Computed values

Calculations on an AgCu<sub>2</sub>Sn(100) slab (Pmn2<sub>1</sub>) (6.7 Å film) with DFT-PBEsol yield a density of states within about 0.2 eV of the Fermi level of 0.379 states/eV per atom.
With PET-OMAD-S (machine-learned potential), we obtain for a ScZr<sub>2</sub>C<sub>3</sub>(001) slab (I4/mmm) (6.9 Å film) a surface energy of 1.7 J/m².
Calculations on a neutral vacancy on the W sublattice (V<sub>W</sub>) in hP12-WB<sub>2</sub> (P6<sub>3</sub>/mmc) (48-atom cell, B-rich) with rev-vdW-DF2 (remark: doubtful: it includes the strain energy of another functional's geometry) yield a formation energy of 1.1 eV.
With DFT-PBE, we obtain for a TiGeSi(110) slab (F222) (4.3 Å film) a surface energy of 1.6 J/m².
Calculations on the (010) surface of BGaAlP3 (Imm2) (7.2 Å film) with DFT (r2SCAN) yield an electron affinity of 4.8 eV.
Calculations on a rock-salt CdO(110) slab (8.3 Å film) with revPBE yield a work function of 4.6 eV.
Calculations on a (001) thin film of Zr<sub>2</sub>N<sub>2</sub>O (about 8 Å thick (on the ordered crystal's own axes)) with AM05 yield an ionization potential of 5.2 eV.
With DFT-PBEsol, we obtain for hexagonal O1 S1 Sc2 Se1 (P63mc) a bulk modulus of 95 GPa.